DFT results

Formula	System	Functional	Remark	Coverage-induced shift of the transition-state energy from its clean-surface value, both relative to the gas phase [eV]
I loss from adsorbed CH$_3$CH$_2$I to give C$_2$H$_5$* and I* on Ru(0001) after preadsorption of 1.9 C5H5 per nm²	lateral cell area: 1.59 nm²	rev-vdW-DF2	this method missed its lab check on clean surfaces' barriers; the clean surface's cell may differ in width; further bonds break past the saddle	0.17